First-principles data

formula & symmetry & functional & calculated smallest direct gap [eV] \\
\hline
In3AlPAs3 & P3m1 & HSE12s & 0.981 \\
Ca$_{3}$ZnO$_{4}$ & Pm & GGA-PBEsol & 2.217 \\